Within PBEsol, a 5-atom Zn cluster on the bare RuO2(110) surface (most stable horizontal arrangement) (remark: the slab's magnetism may be an artefact) is found to have a r_min(Zn-Zn) within the cluster of 2.50 Å, a shortest bond length to surface O of 1.89 Å, a sum of the Bader charges of the cluster atoms of 2.78 e, a net spin magnetization of the cluster by Hirshfeld partitioning of 0.0 μ_B and a cluster/support interaction energy with the isolated cluster kept at its adsorbed geometry (positive for attraction) of 7.51 eV.

a 3-atom Zn cluster on the bare TiC(100) surface (lowest in energy among the heaped or upright isomers) was studied in r2SCAN+rVV10, where its r_min(Zn-Zn) within the cluster equals 2.36 Å, its shortest bond length to surface C equals 1.97 Å, its sum of the Bader charges of the cluster atoms equals 0.64 e, its net spin magnetization of the cluster by Hirshfeld partitioning equals 0.0 μ_B and its cluster/support interaction energy with the isolated cluster kept at its adsorbed geometry (positive for attraction) equals 3.29 eV.

a 2-atom Zn cluster on α-cristobalite SiO2(101) with 4.9 single silanols per nm² (lowest flat-lying form) was studied in r2SCAN+rVV10, where its r_min(Zn-Zn) within the cluster equals 2.82 Å, its shortest bond length to surface H equals 2.60 Å, its sum of the Bader charges of the cluster atoms equals 0.11 e, its net spin magnetization of the cluster by Hirshfeld partitioning equals 0.0 μ_B and its cluster/support interaction energy with the isolated cluster kept at its adsorbed geometry (positive for attraction) equals 0.39 eV.

Within r2SCAN+rVV10, a 3-atom Zn cluster on a free monolayer of MoS2, with one top S in 16 missing (lowest heaped or upright form) is found to have a r_min(Zn-Zn) within the cluster of 2.40 Å, a shortest bond length to surface S of 2.60 Å, a sum of the Bader charges of the cluster atoms of 0.74 e, a net spin magnetization of the cluster by Hirshfeld partitioning of 0.2 μ_B and a cluster/support interaction energy with the isolated cluster kept at its adsorbed geometry (positive for attraction) of 3.08 eV.

a 2-atom Zn cluster on bare InP(110) (lowest heaped or upright form) was studied in r2SCAN+rVV10, where its r_min(Zn-Zn) within the cluster equals 2.58 Å, its shortest bond length to surface P equals 2.46 Å, its sum of the Bader charges of the cluster atoms equals 0.31 e, its net spin magnetization of the cluster by Hirshfeld partitioning equals 0.0 μ_B and its cluster/support interaction energy with the isolated cluster kept at its adsorbed geometry (positive for attraction) equals 1.52 eV.

Within r2SCAN+rVV10, a 5-atom Zn cluster on the bare ZrN(100) surface (most stable horizontal arrangement) is found to have a r_min(Zn-Zn) within the cluster of 2.52 Å, a shortest bond length to surface N of 2.19 Å, a sum of the Bader charges of the cluster atoms of -1.27 e, a net spin magnetization of the cluster by Hirshfeld partitioning of 0.0 μ_B and a cluster/support interaction energy with the isolated cluster kept at its adsorbed geometry (positive for attraction) of 5.48 eV.